{"formula": "Ni3InSnSe2", "sg": "R-3m", "case": "neutral Se interstitial, 28-atom cell", "xc": "optB88-vdW", "electronic DOS in a window of about ±0.4 eV centered on the Fermi energy [states/eV per atom]": 0.471}
{"formula": "YB6", "sg": "Pm-3m, No. 221", "case": "N at the B position (NB), 1 out of 48", "xc": "HSE", "electronic DOS in a window of about ±0.4 eV centered on the Fermi energy [states/eV per atom]": 0.121}
{"formula": "CoFeMn2", "sg": "Pmm2, No. 25", "xc": "GAM", "electronic DOS in a window of about ±0.4 eV centered on the Fermi energy [states/eV per atom]": 1.311}
{"formula": "GeSi7C7Sn", "sg": "Cm, No. 8", "case": "neutral Ge-on-Si antisite defect (GeSi) (site 5 of 7), 48-atom supercell", "xc": "optB88-vdW", "electronic DOS in a window of about ±0.4 eV centered on the Fermi energy [states/eV per atom]": 0.076}
{"formula": "TaWSe3Te", "sg": "P3m1", "case": "Sb substituting for Ta (next to 3 Se and 3 Te), 1 in 8", "xc": "HSE", "remark": "doubtful: the cells may differ in a second way, such as a distortion that only some of them made, so their differences needn't come from the stated change", "electronic DOS in a window of about ±0.4 eV centered on the Fermi energy [states/eV per atom]": 0.238}
{"formula": "NbWS4", "sg": "P1", "case": "neutral H interstitial, 36-atom cell", "xc": "r2SCAN-L", "electronic DOS in a window of about ±0.4 eV centered on the Fermi energy [states/eV per atom]": 0.389}
{"formula": "Ge4Bi3InTe10", "sg": "Pm, No. 6", "xc": "OFR2", "electronic DOS in a window of about ±0.4 eV centered on the Fermi energy [states/eV per atom]": 0.224}
{"formula": "Cu4AgCa2As3", "sg": "P-4m2, No. 115", "case": "neutral Ca-site vacancy (VCa), 30-atom supercell", "xc": "r2SCAN+D4", "electronic DOS in a window of about ±0.4 eV centered on the Fermi energy [states/eV per atom]": 0.277}
{"formula": "eta-carbide-type Cu2Ti4O", "case": "In at the Cu position (InCu), 1 out of 8", "xc": "GGA-PBEsol", "electronic DOS in a window of about ±0.4 eV centered on the Fermi energy [states/eV per atom]": 0.879, "M_tot per cell [μB]": 0.000, "maximum spin magnetic moment on a single atom [μB]": 0.000}
{"formula": "CaLa2Zn", "sg": "P4mm", "case": "neutral Zn vacancy, 32-atom cell", "xc": "HSE", "electronic DOS in a window of about ±0.4 eV centered on the Fermi energy [states/eV per atom]": 0.939}
{"formula": "Mo2WNbSi8", "sg": "I4/mmm, No. 139", "case": "neutral W-on-Mo antisite defect (WMo), 24-atom supercell", "xc": "WC", "electronic DOS in a window of about ±0.4 eV centered on the Fermi energy [states/eV per atom]": 0.234}
{"formula": "AlCrTiC", "sg": "P-6m2, No. 187", "xc": "rMS-RPBEl", "electronic DOS in a window of about ±0.4 eV centered on the Fermi energy [states/eV per atom]": 0.667}
{"formula": "φ-In2Ag", "case": "Co at the In position (CoIn), 1 out of 16", "xc": "r2SCAN+rVV10", "electronic DOS in a window of about ±0.4 eV centered on the Fermi energy [states/eV per atom]": 0.431}
{"formula": "Ti3B4", "sg": "C2/m, No. 12", "xc": "r2SCAN+rVV10", "electronic DOS in a window of about ±0.4 eV centered on the Fermi energy [states/eV per atom]": 0.363}
{"formula": "PtBaP2", "sg": "P2/m, No. 10", "xc": "vdW-DF2", "electronic DOS in a window of about ±0.4 eV centered on the Fermi energy [states/eV per atom]": 0.123}
{"formula": "ScZrIrAg", "sg": "F-43m", "case": "neutral Sc-on-Ag antisite, 32-atom cell", "xc": "HSEsol", "electronic DOS in a window of about ±0.4 eV centered on the Fermi energy [states/eV per atom]": 0.618}
{"formula": "Ru3NbSi2", "sg": "P4/mmm, No. 123", "case": "Mn at the Ru position (MnRu) (13-fold site), 1 out of 12", "xc": "rev-vdW-DF2", "electronic DOS in a window of about ±0.4 eV centered on the Fermi energy [states/eV per atom]": 0.569}
{"formula": "SnGa4Zn3La2", "sg": "C222, No. 21", "xc": "r²SCAN", "electronic DOS in a window of about ±0.4 eV centered on the Fermi energy [states/eV per atom]": 0.273}
{"formula": "AgAu5Ba8", "sg": "I-4, No. 82", "case": "neutral Ba-site vacancy (VBa) (next to 3 Au), 28-atom supercell", "xc": "HSE", "electronic DOS in a window of about ±0.4 eV centered on the Fermi energy [states/eV per atom]": 0.620}
{"formula": "BiGaIn6", "sg": "P4/mmm, No. 123", "case": "Cd at the In position (CdIn) (next to 4 Ga and 8 In), 1 out of 24", "xc": "DFT-LDA", "electronic DOS in a window of about ±0.4 eV centered on the Fermi energy [states/eV per atom]": 0.421}
{"formula": "Cu2Ti3O", "sg": "P4132, No. 213", "case": "neutral Ti-site vacancy (VTi), 24-atom supercell", "xc": "GGA-PBEsol", "electronic DOS in a window of about ±0.4 eV centered on the Fermi energy [states/eV per atom]": 0.905}
{"formula": "Ti4HfC5", "sg": "R-3m, No. 166", "case": "neutral Ti-site vacancy (VTi) (site 2 of 2), 40-atom supercell", "xc": "GGA-PBEsol", "electronic DOS in a window of about ±0.4 eV centered on the Fermi energy [states/eV per atom]": 0.262}
{"formula": "SnGe7Te4", "sg": "Cm, No. 8", "xc": "HSE", "electronic DOS in a window of about ±0.4 eV centered on the Fermi energy [states/eV per atom]": 0.121}
{"formula": "CaLaPt4Sn2", "sg": "P-6m2", "case": "Pb substituting for Sn, 1 in 8", "xc": "HISS", "electronic DOS in a window of about ±0.4 eV centered on the Fermi energy [states/eV per atom]": 0.398}